According to optB88-vdW, the (110) surface of TiIrZn2 (F-43m) (10.8 Å film) (remark: doubtful: the cell's symmetry or starting geometry may have kept it from a lower structure) has a DOS within ~0.2 eV of EF of 0.757 states/eV per atom.